Computed values

* CuAgF$_{4}$ (space group P2$_{1}$/c, #14): PET-MAD-S 1.6 (machine-learned potential) bulk elastic modulus 23 GPa
* WMoSi4 (space group C2/m): SevenNet-0 (machine-learned potential) bulk elastic modulus 213 GPa
* Al$_{6}$AsP$_{3}$Sb$_{2}$ (space group C2, #5): PET-OMat-S (machine-learned potential) bulk elastic modulus 66 GPa
* Sc2In2AlGa3O12 (space group R3): SevenNet-0 (machine-learned potential) bulk elastic modulus 163 GPa
* In3AlGa2P3As3 (space group Cm): PET-OMAD-S (machine-learned potential) bulk elastic modulus 64 GPa
* Cd$_{12}$Se$_{9}$TeS$_{2}$ (space group Cm, #8): Stillinger-Weber (force field) bulk elastic modulus 54 GPa
* PbSnGe$_{2}$Se$_{4}$ (space group P4/mmm, #123): PBEsol bulk elastic modulus 59 GPa
* TiPdSi2 (space group P21/m): PET-MAD-S 1.6 (machine-learned potential) bulk elastic modulus 124 GPa
* Zn$_{2}$CdMg$_{3}$O$_{6}$ (space group P3m1, #156): PBEsol bulk elastic modulus 163 GPa
* BaSO3 (space group Pnma): SevenNet-l3i5 (machine-learned potential) bulk elastic modulus 41 GPa
* Cd4MgZn3Se3Te5 (space group Pm): PET-OMat-S (machine-learned potential) bulk elastic modulus 40 GPa
* Ga4Sb3As (space group P-43m): PET-OMat-S (machine-learned potential) bulk elastic modulus 47 GPa